DFT results

transition-state theory on HSE06-D3(BJ)//r2SCAN+rVV10 run on Si0.5Ge0.5(100) (2×1) reconstruction with one F on each atom of the dimers, etch step (*Ge)2GeF2 → the surface without it + GeF2(g) (GeF2 leaving; once the site has reacted with 1 F2), 1.22 nm² cell (remark: r2SCAN+rVV10 missed its lab check on barriers; one random arrangement of the alloy; the products lie above the transition state) finished: log10 of the rate constant for crossing the barrier (in s⁻¹) at 25 °C = -11.7, log10 of the rate constant for crossing the barrier (in s⁻¹) at 250 °C = -0.5, log10 of the rate constant for crossing the barrier (in s⁻¹) at 600 °C = 5.4
transition-state theory on HSE06-D3(BJ)//r2SCAN+rVV10 run on α-cristobalite SiO2(101) with 4.9 single silanols per nm², reaction O-SiH(NMe2)2* + O3 → O-Si(NMe2)2(OOOH)* (oxidant's insertion; following O-H* + SiH(NMe2)3 → O-SiH(NMe2)2* + HNMe2; the grafted Si is bonded to one O of the surface), 1.63 nm² cell (remark: not checked against measurements; one determinant describes ozone poorly) finished: lg(k/s⁻¹), adsorbed state → TS, at 300 °C = 12.1
transition-state theory on rev-vdW-DF2//r2SCAN+rVV10 run on hydrogen-passivated silicon (110) surface outside the reaction site, reaction SiHCl3(g) → SiCl3* + H* (dissociative adsorption) at two bonded surface atoms (bare Si and bare Si), 1.25 nm² cell (remark: r2SCAN+rVV10 missed its lab check on barriers) finished: lg(k/s⁻¹), adsorbed state → TS, at 800 °C = 9.0, lg(k/s⁻¹), adsorbed state → TS, at 1000 °C = 9.4
transition-state theory on RPBE//r2SCAN+rVV10 run on adsorbate-free RuO2(110), reaction HfCl4 → HfCl3* + Cl* (dissociative adsorption), 1.18 nm² cell (remark: r2SCAN+rVV10 missed its lab check on barriers; a higher saddle may lie on the way; its electronic state is in doubt; r2SCAN+rVV10's magnetism here may be an artefact) finished: lg(k/s⁻¹), adsorbed state → TS, at 100 °C = 11.0, lg(k/s⁻¹), adsorbed state → TS, at 200 °C = 11.5, lg(k/s⁻¹), adsorbed state → TS, at 300 °C = 11.8, lg(k/s⁻¹), adsorbed state → TS, at 400 °C = 12.0